First-principles data

KTe (11-20) surface (P6_3/mmc), 13.9 Å thick by r2SCAN -> γ_surf 0.3 J/m^2
MgCdS2 (Pna21), (100) surface, 10.6 Å film by LDA (remark: doubtful: it includes the strain energy of another functional's geometry) -> γ_surf 0.6 J/m^2
AuPtLaSi2 (100) surface (P4/nmm), 6.5 Å thick by r2SCAN+SOC (remark: doubtful: it includes the strain energy of another functional's geometry) -> γ_surf 1.4 J/m^2
ordered Ga0.5Al0.5N (100) surface (Pca2_1), 5.4 Å thick by PBEsol -> γ_surf 1.9 J/m^2